First-principles data

DFT-r2SCAN gives an In atom (neighbours O at 2.05, 2.07, 2.16 and 2.18 Å; nearest metal Zn at 3.04 Å; 3.99 Å from the defect) at an O vacancy holding one H (charge 0; as H on metal; the missing O was bonded to 2 Ga and 2 Zn; nearest metals Ga at 1.8 Å, Ga at 2.1 Å, Zn at 2.5 Å, Zn at 2.9 Å and Zn at 2.9 Å) in amorphous In-Ga-Zn oxide (In:Ga:Zn = 1:3:6) (remark: a learned potential made the glass; this form is never the stable one in HSE06) a local s spin magnetization inside the PAW sphere of 0.015 electrons, an on-site p spin magnetisation within the PAW radius of 0.020 electrons and a local d spin magnetization in the PAW sphere of 0.012 electrons. LAK on r²SCAN geometries gives an In atom (neighbours O at 2.05, 2.09 and 2.14 Å; nearest metal Zn at 3.03 Å; 3.3 Å from the defect) with the most spin in its sphere at an O vacancy holding one H (charge 0; as H on metal; the missing O was bonded to 2 In and 2 Zn; nearest metals Zn at 1.8 Å, Zn at 2.0 Å, Ga at 3.3 Å, In at 3.3 Å and In at 3.4 Å) in amorphous InGaZnO4 of low density (5.24 g/cm³) (remark: a learned potential made the glass; it may ionize in a larger cell; this form is never the stable one in HSE06) a local s spin magnetization inside the PAW sphere of 0.169 electrons, an on-site p spin magnetisation within the PAW radius of 0.069 electrons and a local d spin magnetization in the PAW sphere of 0.003 electrons.